Simulation summary

ThYP₂ (I4₁/amd, No. 141) by PBEsol => E_f -1.63 eV atom⁻¹